Simulation summary

According to DFT (LDA), the (10-10) facet of wurtzite silicon carbide (13.4 Å film, hydrogen-capped) has an excess energy per unit surface area vs. the bulk and free H2 molecules of -0.271 J/m2.